Formula; Symmetry; Case; Theory; Distance from Cu to its nearest atom (at the core, charge +1) [Å]; Löwdin charge of Cu (at the core, charge +1) [e]; Distance of its best site from the core's centre (charge +1) [Å]; Excess Voronoi volume of its best site in the clean core (charge +1) [%]
GaSb; F4̄3m, no. 216; Cu_i at the Ga-terminated core of the 30° Shockley partial, Burgers vector 1/6⟨112⟩, line along ⟨110⟩, glide plane (111), core structure: glide set, with its core atoms paired along the line, one defect per 17.3 Å of line; r2SCAN; 2.49; 0.77; 1.7; 2.7